formula; symmetry; case; theory; remark; result
rutile GeO2; P42/mnm; W on Ge's site, charge +2, no free-carrier scattering, 1e20 defects/cm³; PBEsol (partly with r2SCAN force constants) + T-matrix and Boltzmann transport; "the same calculation in r2SCAN missed its lab check on dopants that give free carriers; the defect's scattering is probably a little low; rough, as a distortion around the defect is nearly unstable"; "defect contribution to the mean phonon scattering rate at 1.5 THz 2.2 ns⁻¹; defect contribution to the mean phonon scattering rate at 2 THz 4.7 ns⁻¹; defect contribution to the mean phonon scattering rate at 3 THz 45 ns⁻¹; defect contribution to the mean phonon scattering rate at 4 THz 130 ns⁻¹; defect contribution to the mean phonon scattering rate at 6 THz 79 ns⁻¹; defect contribution to the mean phonon scattering rate at 8 THz 87 ns⁻¹"
gallium mononitride (GaN); -; arsenic in an interstitial position, q = +3, defect density 1×10²⁰ cm⁻³, without phonon-carrier scattering; PBEsol (partly with r2SCAN force constants) + T-matrix and Boltzmann transport; "the same calculation in r2SCAN missed its lab check on dopants that give free carriers; the defect's scattering is probably a little low; rough, as an atom is too loosely held to be harmonic"; "defect contribution to the mean phonon scattering rate at 1 THz 0.98 ns⁻¹; defect contribution to the mean phonon scattering rate at 1.5 THz 2.1 ns⁻¹; defect contribution to the mean phonon scattering rate at 2 THz 69 ns⁻¹; defect contribution to the mean phonon scattering rate at 3 THz 79 ns⁻¹; defect contribution to the mean phonon scattering rate at 4 THz 140 ns⁻¹; defect contribution to the mean phonon scattering rate at 6 THz 140 ns⁻¹"
zinc-blende boron monophosphide; -; hydrogen replacing phosphorus, charge state +2, off-center H, free-carrier scattering neglected, defect concentration 1×10²⁰ cm⁻³; PBEsol (partly with r2SCAN force constants) + T-matrix and Boltzmann transport; "the same calculation in r2SCAN missed its lab check on dopants that give free carriers; from a small supercell, whose images affect the defect strongly"; "defect contribution to the mean phonon scattering rate at 1.5 THz 0.52 ns⁻¹; defect contribution to the mean phonon scattering rate at 2 THz 1.7 ns⁻¹; defect contribution to the mean phonon scattering rate at 3 THz 8.8 ns⁻¹; defect contribution to the mean phonon scattering rate at 4 THz 30 ns⁻¹; defect contribution to the mean phonon scattering rate at 6 THz 220 ns⁻¹; defect contribution to the mean phonon scattering rate at 8 THz 200 ns⁻¹"
β-gallia; C2/m; silicon replacing oxygen, 1×10²⁰ cm⁻³ neutral defects, Si relaxed away from the ideal threefold O position shared by two Ga-centered tetrahedra; PBEsol (partly with r2SCAN force constants) + T-matrix and Boltzmann transport; the same calculation in r2SCAN missed its lab check; "defect contribution to the mean phonon scattering rate at 1.5 THz 4.1 ns⁻¹; defect contribution to the mean phonon scattering rate at 2 THz 25 ns⁻¹; defect contribution to the mean phonon scattering rate at 3 THz 130 ns⁻¹; defect contribution to the mean phonon scattering rate at 4 THz 120 ns⁻¹; defect contribution to the mean phonon scattering rate at 6 THz 130 ns⁻¹"
aluminium antimonide (AlSb); -; carbon replacing aluminum, q = -1, defect density 1×10²⁰ cm⁻³, without phonon-carrier scattering; r2SCAN + T-matrix and Boltzmann transport; "this method missed its lab check on dopants that give free carriers; the defect's scattering is probably a little low"; "defect contribution to the mean phonon scattering rate at 0.5 THz 0.090 ns⁻¹; defect contribution to the mean phonon scattering rate at 1 THz 1.8 ns⁻¹; defect contribution to the mean phonon scattering rate at 1.5 THz 16 ns⁻¹; defect contribution to the mean phonon scattering rate at 2 THz 27 ns⁻¹; defect contribution to the mean phonon scattering rate at 3 THz 17 ns⁻¹"
zinc-blende aluminum monophosphide; F-43m; magnesium in an interstitial position, q = +2, defect density 1×10²⁰ cm⁻³, without phonon-carrier scattering; PBEsol (partly with r2SCAN force constants) + T-matrix and Boltzmann transport; "the same calculation in r2SCAN missed its lab check on dopants that give free carriers; the defect's scattering is probably a little low"; "defect contribution to the mean phonon scattering rate at 1 THz 0.090 ns⁻¹; defect contribution to the mean phonon scattering rate at 1.5 THz 0.58 ns⁻¹; defect contribution to the mean phonon scattering rate at 2 THz 2.4 ns⁻¹; defect contribution to the mean phonon scattering rate at 3 THz 30 ns⁻¹; defect contribution to the mean phonon scattering rate at 4 THz 93 ns⁻¹; defect contribution to the mean phonon scattering rate at 6 THz 180 ns⁻¹"
germanium (Ge); -; chromium in an interstitial position, defect charge +1, spin moment 5 μ_B, concentration 1·10²⁰ cm⁻³, neglecting scattering by free electrons and holes; r2SCAN + T-matrix and Boltzmann transport; "this method missed its lab check on dopants that give free carriers; leaves out scattering by the defect's spin or reorientation"; "defect contribution to the mean phonon scattering rate at 0.5 THz 0.032 ns⁻¹; defect contribution to the mean phonon scattering rate at 1 THz 0.81 ns⁻¹; defect contribution to the mean phonon scattering rate at 1.5 THz 19 ns⁻¹; defect contribution to the mean phonon scattering rate at 2 THz 82 ns⁻¹; defect contribution to the mean phonon scattering rate at 3 THz 38 ns⁻¹; defect contribution to the mean phonon scattering rate at 4 THz 100 ns⁻¹"
aluminium nitride (AlN); -; carbon replacing nitrogen, q = +5, C relaxed off-site to a vacancy–interstitial-like geometry, no electron–phonon scattering, defect density 1e20 cm⁻³; HSE06 (partly with r2SCAN force constants) + T-matrix and Boltzmann transport; "the same calculation in r2SCAN missed its lab check on dopants that give free carriers; the defect's scattering is probably a little low; the force constants are rough"; "defect contribution to the mean phonon scattering rate at 2 THz 3.0 ns⁻¹; defect contribution to the mean phonon scattering rate at 3 THz 18 ns⁻¹; defect contribution to the mean phonon scattering rate at 4 THz 77 ns⁻¹; defect contribution to the mean phonon scattering rate at 6 THz 420 ns⁻¹; defect contribution to the mean phonon scattering rate at 8 THz 290 ns⁻¹; defect contribution to the mean phonon scattering rate at 12 THz 270 ns⁻¹"
indium monoarsenide (InAs); -; manganese replacing indium, defect charge -1, spin moment 5 μ_B, concentration 1·10²⁰ cm⁻³, neglecting scattering by free electrons and holes; HSE06 (partly with r2SCAN force constants) + T-matrix and Boltzmann transport; "the same calculation in r2SCAN missed its lab check on dopants that give free carriers; the defect's scattering is probably a little low; leaves out scattering by the defect's spin or reorientation; the change in the bonds probably reaches beyond the atoms calculated"; "defect contribution to the mean phonon scattering rate at 0.5 THz 0.050 ns⁻¹; defect contribution to the mean phonon scattering rate at 1 THz 1.2 ns⁻¹; defect contribution to the mean phonon scattering rate at 1.5 THz 12 ns⁻¹; defect contribution to the mean phonon scattering rate at 2 THz 30 ns⁻¹"
wurtzite InN; P63mc; As on N's site, neutral, 1e20 defects/cm³; PBEsol (partly with r2SCAN force constants) + T-matrix and Boltzmann transport; "the same calculation in r2SCAN missed its lab check; the host's gap nearly or wholly closes in this functional"; "defect contribution to the mean phonon scattering rate at 0.5 THz 0.030 ns⁻¹; defect contribution to the mean phonon scattering rate at 1 THz 0.95 ns⁻¹; defect contribution to the mean phonon scattering rate at 1.5 THz 22 ns⁻¹; defect contribution to the mean phonon scattering rate at 2 THz 130 ns⁻¹; defect contribution to the mean phonon scattering rate at 3 THz 55 ns⁻¹; defect contribution to the mean phonon scattering rate at 4 THz 46 ns⁻¹"
zinc-blende GaAs; F-43m; interstitial Mn, charge +2, 5 unpaired electrons, no free-carrier scattering, 1e20 defects/cm³; PBEsol (partly with r2SCAN force constants) + T-matrix and Boltzmann transport; "the same calculation in r2SCAN missed its lab check on dopants that give free carriers; the defect's scattering is probably a little low; leaves out scattering by the defect's spin or reorientation"; "defect contribution to the mean phonon scattering rate at 0.5 THz 0.014 ns⁻¹; defect contribution to the mean phonon scattering rate at 1 THz 0.37 ns⁻¹; defect contribution to the mean phonon scattering rate at 1.5 THz 6.1 ns⁻¹; defect contribution to the mean phonon scattering rate at 2 THz 33 ns⁻¹; defect contribution to the mean phonon scattering rate at 3 THz 39 ns⁻¹; defect contribution to the mean phonon scattering rate at 4 THz 120 ns⁻¹"
zinc telluride (ZnTe); -; tin replacing tellurium, q = -2, defect density 1×10²⁰ cm⁻³, without phonon-carrier scattering; PBEsol (partly with r2SCAN force constants) + T-matrix and Boltzmann transport; "the same calculation in r2SCAN missed its lab check on dopants that give free carriers; the defect's scattering is probably a little low; the change in the bonds probably reaches beyond the atoms calculated"; "defect contribution to the mean phonon scattering rate at 0.5 THz 0.10 ns⁻¹; defect contribution to the mean phonon scattering rate at 1 THz 5.5 ns⁻¹; defect contribution to the mean phonon scattering rate at 1.5 THz 85 ns⁻¹; defect contribution to the mean phonon scattering rate at 2 THz 54 ns⁻¹"
IGZO (ZnInGaO4); R3m; cobalt replacing gallium, ordered supercell, q = 0, 2 unpaired spins, defect density 1e20 cm⁻³; r2SCAN + T-matrix and Boltzmann transport; "this method missed its lab check; leaves out scattering by the defect's spin or reorientation; the real, disordered material conducts heat much less well"; "defect contribution to the mean phonon scattering rate at 1 THz 0.028 ns⁻¹; defect contribution to the mean phonon scattering rate at 1.5 THz 0.16 ns⁻¹; defect contribution to the mean phonon scattering rate at 2 THz 0.43 ns⁻¹"
α-Al2O3; R-3c; interstitial C, charge -2, no free-carrier scattering, 1e20 defects/cm³; PBEsol (partly with r2SCAN force constants) + T-matrix and Boltzmann transport; "the same calculation in r2SCAN missed its lab check on dopants that give free carriers; the defect's scattering is probably a little low"; "defect contribution to the mean phonon scattering rate at 2 THz 3.3 ns⁻¹; defect contribution to the mean phonon scattering rate at 3 THz 39 ns⁻¹; defect contribution to the mean phonon scattering rate at 4 THz 140 ns⁻¹; defect contribution to the mean phonon scattering rate at 6 THz 200 ns⁻¹; defect contribution to the mean phonon scattering rate at 8 THz 190 ns⁻¹; defect contribution to the mean phonon scattering rate at 12 THz 220 ns⁻¹"
cubic diamond (carbon); -; argon in an interstitial position, with 1 × 10²⁰ cm⁻³ of charge-neutral defects; PBEsol (partly with r2SCAN force constants) + T-matrix and Boltzmann transport; "the same calculation in r2SCAN missed its lab check; from a small supercell, whose images affect the defect strongly"; "defect contribution to the mean phonon scattering rate at 4 THz 0.84 ns⁻¹; defect contribution to the mean phonon scattering rate at 6 THz 11 ns⁻¹; defect contribution to the mean phonon scattering rate at 8 THz 200 ns⁻¹; defect contribution to the mean phonon scattering rate at 12 THz 160 ns⁻¹; defect contribution to the mean phonon scattering rate at 16 THz 140 ns⁻¹; defect contribution to the mean phonon scattering rate at 24 THz 140 ns⁻¹"
c-indium sesquioxide; -; gadolinium replacing indium, indium site of C2 point symmetry, uncharged, [defect] = 1 × 10²⁶ m⁻³; r2SCAN + T-matrix and Boltzmann transport; this method missed its lab check; "defect contribution to the mean phonon scattering rate at 0.5 THz 0.0068 ns⁻¹; defect contribution to the mean phonon scattering rate at 1 THz 0.12 ns⁻¹; defect contribution to the mean phonon scattering rate at 1.5 THz 0.86 ns⁻¹; defect contribution to the mean phonon scattering rate at 2 THz 4.9 ns⁻¹; defect contribution to the mean phonon scattering rate at 3 THz 29 ns⁻¹; defect contribution to the mean phonon scattering rate at 4 THz 25 ns⁻¹"